DFT results

Pt3Cu2Ge [Cmmm] by r2SCAN (remark: without LO-TO splitting) -> maximum zone-center phonon frequency (no LO-TO splitting) 211 1/cm
Li2Ga [Cmcm, no. 63], +2% uniaxial strain along [010] by r2SCAN (remark: without LO-TO splitting) -> maximum zone-center phonon frequency (no LO-TO splitting) 416 1/cm
Nb2CrRu [Fm-3m, no. 225] by PBEsol (remark: without LO-TO splitting) -> maximum zone-center phonon frequency (no LO-TO splitting) 247 1/cm
Sn3S2Se [Immm, no. 71] by r2SCAN (remark: without LO-TO splitting) -> maximum zone-center phonon frequency (no LO-TO splitting) 188 1/cm
BaVO2H [P4/mmm] by PBEsol (remark: without LO-TO splitting) -> maximum zone-center phonon frequency (no LO-TO splitting) 929 1/cm
NaCaAt3 [P6_3/mmc, no. 194], at 1 GPa by r2SCAN (remark: without LO-TO splitting) -> maximum zone-center phonon frequency (no LO-TO splitting) 246 1/cm
SnPS3 [R-3, no. 148], -2% uniaxial strain along [11-20] by r²SCAN+rVV10 (remark: without LO-TO splitting) -> maximum zone-center phonon frequency (no LO-TO splitting) 567 1/cm
InAl3Sb4 [P3m1, no. 156] by rev-vdW-DF2 (remark: without LO-TO splitting) -> maximum zone-center phonon frequency (no LO-TO splitting) 314 1/cm